When the Σ3 (112) symmetric tilt grain boundary about the [1-10] axis in CsCl-type RuAl, with an interstitial O (4.59 solutes per nm² of boundary) is calculated with r2SCAN meta-GGA, the shortest O-Al contact is 1.80 Å, the shortest O-Ru contact is 2.14 Å, the oxygen solute charge by Bader partitioning is -1.50 e and the expansion normal to the boundary relative to the clean boundary is 0.20 Å.